TiCu2Tl2Te4 in C222, orthorhombic
functional: r2SCAN+rVV10
effective mass of electrons: 0.60 m₀

BaAu6Si in R-3m
functional: r²SCAN
volume-normalized absorption cross section of a small nanosphere in water (400–700 nm): 18 μm²/μm³
volume-normalized absorption cross section of a small nanosphere in water (700–1350 nm): 5.9 μm²/μm³

Ga3ThCa in Cmcm, orthorhombic
functional: r²SCAN
bulk resistivity times mean free path along the axis where the product is largest: 81.9 ×10⁻¹⁶ Ω m²

Ga4Au3Cu4 in P1, triclinic
functional: r²SCAN
bare Drude plasma energy: 6.04 eV
minimum unscreened plasma energy over polarizations: 5.23 eV
first (lowest) plasmon energy: 13.46 eV
−ε′/ε″ (633 nm): 1.8
solar absorptance at zero transmittance: 22 %
visible light transmission (VLT) through a 10 nm film: 30 %